{"formula": "Cd3STe2", "sg": "Cm", "xc": "Stillinger-Weber (force field)", "mean atomic volume [A^3/atom]": 30.7}